| formula | symmetry | case | method | remark | result |
|---|---|---|---|---|---|
| β-Si3N4 | P6_3/m | Si-on-N antisite, charge -1, on the N site with 3 Si at 1.73 to 1.74 Å | r²SCAN | such values missed their lab check; the frozen core may make Si's shifts 10 to 20% too large | initial-state chemical shift of the silicon 2p binding energy for one atom 0.5 Å from the centre of the defect, referenced to the perfect lattice -4.56 eV; mean initial-state Si 2p binding energy shift of 2 atoms at 1.9 Å from the defect centre, relative to the pristine crystal -1.47 eV; initial-state chemical shift of the silicon 2p binding energy for one atom 2.0 Å from the centre of the defect, referenced to the perfect lattice -1.32 eV; initial-state chemical shift of the silicon 2p binding energy for one atom 3.0 Å from the centre of the defect, referenced to the perfect lattice -0.35 eV; initial-state chemical shift of the silicon 2p binding energy for one atom 3.6 Å from the centre of the defect, referenced to the perfect lattice -0.28 eV |
| polar o-HfO2 (101) (bulk Pmn2_1, free-standing slab, 5 cation layers) | - | indexed on a 3.4 × 5.1 × 3.8 Å cell, bare, faces named by its polarization as cut | r2SCAN+rVV10 | not checked against measurements | total energy of the corresponding bulk phase relative to the bulk m-phase (P21/c) 109.9 meV per cation |
| monoclinic ZrO2(-111), hydroxylated (4.5 bridging OH per nm²) | - | reaction RuCpEt(CO)2 → Ru(C5H5)Et(CO)* + CO (RuCpEt(CO)2 = dicarbonyl(cyclopentadienyl)(ethyl)ruthenium), 1.33 nm² cell | optB88-vdW//r2SCAN+rVV10 | r2SCAN+rVV10 missed its lab check on barriers | activation barrier relative to the adsorbed state 1.85 eV; energy of the transition state with respect to the separated reactants 0.90 eV |
| amorphous multicomponent oxide with In, Ga and Zn cations in a mole ratio of 1:1:2 | - | Zn atom (bonded to 3 O; to 4 O without the defect; 3.28 Å from the defect) at interstitial H (charge -1; as a hydroxyl; nearest metals Ga at 2.5 Å, Zn at 2.8 Å, In at 2.9 Å, Ga at 3.0 Å and Zn at 3.3 Å) | r²SCAN | such values missed their lab check; a learned potential made the glass; metals trap two of the electrons, and in HSE06 such forms are almost never as stable as charge +1; includes a lasting rearrangement of the glass | nuclear quadrupole coupling constant C_Q of ⁶⁷Zn 21.9 MHz; η (EFG) 0.44 |